| formula | symmetry | method | remark | InAl<sub>2</sub>P<sub>3</sub>–InGa<sub>2</sub>P<sub>3</sub> mixing energy (Cc endmembers as reference) [meV per atom] |
|---|---|---|---|---|
| GaAlInP<sub>3</sub> | Cc, #9 | LDA | doubtful: it includes the strain energy of another functional's geometry | 2.250 |